When the Mg_Al-Ti_Al complex in wurtzite AlN in P63mc, hexagonal (charge -1, spin 1/2, about Cs symmetry, nucleus: Ti with 4 N at 1.90 to 2.09 Å, part of the defect and with the most spin) is calculated with DD-PBE0 on HSE06 geometries (remark: not checked against measurements), the e²qQ/h of ⁴⁷Ti is 29.8 MHz.
We ran HSE06 on the Ir_Ti defect in rutile TiO2 in P42/mnm, tetragonal (charge +3, spin 1, about D2h symmetry, nucleus: Ti with 6 O at 1.91 to 2.09 Å, 3.65 Å from the atom with the most spin, mean of 4 alike) (remark: not checked against measurements; the ground state is unsure) and found that its e²qQ/h of ⁴⁷Ti is -23.4 MHz and its asymmetry parameter η is 0.89.
When Si on Hf's site next to Ti on Hf's site in monoclinic HfO2 in P21/c (charge +1, spin 1/2, about C1 symmetry, nucleus: Ti with 6 O at 1.81 to 2.28 Å, part of the defect, 3.16 Å from the atom with the most spin) is calculated with r2SCAN on HSE06 geometries (remark: not checked against measurements; a lower, rearranged state exists), the e²qQ/h of ⁴⁷Ti is 32.5 MHz.
We ran DD-PBE0 on HSE06 geometries on the Tc_Ti defect in tetragonal TiSrO3 (charge -1, spin 1, about C2h symmetry, nucleus: Ti with 6 O at 1.87 to 2.00 Å, 3.88 Å from the atom with the most spin, mean of 2 alike) (remark: not checked against measurements; some of the distortion may be the host's own) and found that its e²qQ/h of ⁴⁷Ti is -13.4 MHz.